Calculated properties

At the DFT (LDA) level, Zn6WO8 [Fm-3m, no. 225] (P = 4 GPa) shows a mean atomic volume of 10.1 A^3/atom.